Simulation summary

COOH on Ir(211) with 1.6 hfac nm⁻² preadsorbed (1.82 nm² cell, hfac: hexafluoroacetylacetonate) was studied in RPBE//rev-vdW-DF2 (remark: the same calculation in rev-vdW-DF2 missed its lab check on clean surfaces; the clean surface's cell may differ in width), where its change in adsorption energy from the clean surface (positive if weaker) equals -0.05 eV.
Within RPBE//rev-vdW-DF2, H2 adsorbed on Ru/Si-terminated CsCl-type RuSi(110) precovered with 6.2 P per nm² (0.97 nm² cell) (remark: the same calculation in rev-vdW-DF2 missed its lab check on clean surfaces; it binds differently on the clean surface) is found to have a change in adsorption energy from the clean surface (positive if weaker) of 0.17 eV.
COOH(ads) on Ru(10-15) with an initial acetylacetonate coverage of 1.8 per nm² (1.69 nm² cell, acac: acetylacetonate) was studied in rev-vdW-DF2 (remark: this method missed its lab check on clean surfaces; the clean surface's cell may differ in width), where its change in adsorption energy from the clean surface (positive if weaker) equals -0.42 eV.
HCOOH adsorbed on Mo(110) already carrying 1.7 C6H6 adsorbates per square nanometre (A = 1.75 nm²) was studied in optB88-vdW//rev-vdW-DF2 (remark: the same calculation in rev-vdW-DF2 missed its lab check on clean surfaces; the clean surface's cell may differ in width), where its change in adsorption energy from the clean surface (positive if weaker) equals 0.00 eV.
adsorbed Al(CH3)2Cl on the aluminum-terminated (100) surface of RuAl already bearing 6.5 CH3 per square nanometer (A = 1.07 nm²) was studied in r2SCAN+rVV10//rev-vdW-DF2 (remark: the same calculation in rev-vdW-DF2 missed its lab check on clean surfaces; an adsorbed state may be short-lived; it binds differently on the clean surface), where its change in adsorption energy from the clean surface (positive if weaker) equals 1.38 eV.
the AlCl3 adsorbate on the RhAl(110) slab with mixed Al–Rh termination and a pre-existing adlayer of 3.0 PF3 units per nm² (A = 1.01 nm²) was studied in RPBE//rev-vdW-DF2 (remark: the same calculation in rev-vdW-DF2 missed its lab check on clean surfaces; it may split as it lands), where its change in adsorption energy from the clean surface (positive if weaker) equals 0.49 eV.
Within r2SCAN+rVV10//rev-vdW-DF2, C2H5 adsorbed on Rh(111) precovered with 2.5 Me-amd per nm² (1.57 nm² cell, Me-amd: N,N'-dimethylacetamidinate) (remark: the same calculation in rev-vdW-DF2 missed its lab check on clean surfaces; the slab's lower magnetic state isn't used; the clean surface's cell may differ in width) is found to have a change in adsorption energy from the clean surface (positive if weaker) of 0.04 eV.
Within RPBE//rev-vdW-DF2, Ni(CH2CHCH2)2 on the Ni-terminated (100) surface of δ-Ni2Si (axes b < a < c) bearing 6.7 CH3 species per nm² (A = 1.05 nm²) (remark: the same calculation in rev-vdW-DF2 missed its lab check on clean surfaces; it binds differently on the clean surface) is found to have a change in adsorption energy from the clean surface (positive if weaker) of 1.64 eV.
Within r2SCAN+rVV10//rev-vdW-DF2, Mo(N(CH3)2)4 adsorbed on Si-terminated tetragonal MoSi2(112) precovered with 4.8 I per nm² (A = 1.65 nm²) (remark: the same calculation in rev-vdW-DF2 missed its lab check on clean surfaces; includes a transfer of charge that depends on the cell, and is probably overstated; an adsorbed state may be short-lived; it binds differently on the clean surface) is found to have a change in adsorption energy from the clean surface (positive if weaker) of 1.50 eV.
SiBr4 adsorbed on Si-terminated Mo3Si(110) with 11.8 × 10¹⁴ atoms/cm² of predeposited Si (A = 1.35 nm²) was studied in RPBE//rev-vdW-DF2 (remark: the same calculation in rev-vdW-DF2 missed its lab check on clean surfaces; it binds differently on the clean surface), where its change in adsorption energy from the clean surface (positive if weaker) equals -0.12 eV.
the Ni(CO)4 adsorbate on the NiSi(111) slab with mixed Ni–Si termination and a pre-existing adlayer of 6.9 CO units per nm² (A = 1.16 nm²) was studied in RPBE//rev-vdW-DF2 (remark: the same calculation in rev-vdW-DF2 missed its lab check on clean surfaces; the surface itself rearranges; an adsorbed state may be short-lived; it binds differently on the clean surface), where its change in adsorption energy from the clean surface (positive if weaker) equals -0.10 eV.
HI_ad on the CoSi(100) facet terminated by both Co and Si and already bearing I adatoms at an areal density of 6.0 nm⁻² (A = 1.17 nm²) was studied in optB88-vdW//rev-vdW-DF2 (remark: the same calculation in rev-vdW-DF2 missed its lab check on clean surfaces; it binds differently on the clean surface), where its change in adsorption energy from the clean surface (positive if weaker) equals 0.41 eV.